{"compound": "BaVO₂(AsO₄)", "space_group": "P2₁/c", "method": "r2SCAN meta-GGA", "energy of a vacancy of O in a face [eV]": 1.49}
{"compound": "TiV₄O₁₂", "space_group": "P2₁3", "system": "element: O", "method": "r²SCAN+U", "energy of a vacancy of O in a face [eV]": 1.95}